DFT results

formula; case; functional; remark; initial-state energy (molecule next to the bond) referenced to the free gas and the bare glass [eV]
BPSG with an atomic ratio B:P:Si = 3:2:14 (modeled as Si28B6P4O75); reaction P=O + H2 → P(H)-OH of one molecule with one P=O bond, at one 1.46 Å bond picked for a low transition state, with the attacked P bonded to O at 1.46, O at 1.55, O at 1.57 and O at 1.57 Å, and the double bond's O to 1 P; r2SCAN on r2SCAN+rVV10 geometries; "not checked against measurements; the glass is a bond-switching model"; 0.31
Al2SiO5 glass; reaction Al-O + H2 → Al-H + H-O of one molecule with one Al-O bond, one representative bond, d(Al–O) = 1.74 Å, forming ∠Al–O–Al = 100° and 129°, attacked Al bound to 4 O, leaving O to 3 Al; rev-vdW-DF2 on r2SCAN+rVV10 geometries; "not checked against measurements; a learned potential made the glass; the search is unsure in glasses with a metal"; 1.19
LaAlO3 glass; reaction La-O + H2 → La-H + H-O of one molecule with one La-O bond, one typical site: 2.64 Å bond, attacked La with 7 O neighbors, leaving O with 2 Al and 1 La neighbors, angles to the bond 92° and 113°; r2SCAN on r2SCAN+rVV10 geometries; "not checked against measurements; a learned potential made the glass; other bonds change too; the search is unsure in glasses with a metal"; 0.25
InGaZnO4 glass; reaction In-O + NH3 → In-NH2 + H-O of one molecule with one In-O bond, typical In–O bond of 2.13 Å, with 5 O around the attacked In and 1 Ga, 2 Zn and 1 In on the leaving O, at angles of 110°, 114° and 116° to the bond; r2SCAN on r2SCAN+rVV10 geometries; "not checked against measurements; a learned potential made the glass; other bonds change too; the search is unsure in glasses with a metal"; 0.27
Hf2Si2O5N2 glass; reaction Hf-O + NH3 → Hf-NH2 + H-O of one molecule with one Hf-O bond, one bond selected for low E_TS, r = 2.02 Å, CN(attacked Hf) = 6 O, CN(leaving O) = 2 Hf, θ(Hf–O–Hf) = 104°; rev-vdW-DF2 on r2SCAN+rVV10 geometries; "not checked against measurements; a learned potential made the glass; other bonds change too; the search is unsure in glasses with a metal; includes a lasting rearrangement of the glass"; -0.25
hydrogenated amorphous silicon carbide (SiC:H) with 42% H (modelled as Si40C44H60); reaction Si-H + HBr → Si-Br + H2 of one molecule with one Si-H bond, at one 1.49 Å bond picked for a low product, with the attacked Si bonded to 1 H and 3 C, and the leaving H to 1 Si; rev-vdW-DF2 on r2SCAN+rVV10 geometries; "not checked against measurements; the glass is a bond-switching model"; 0.30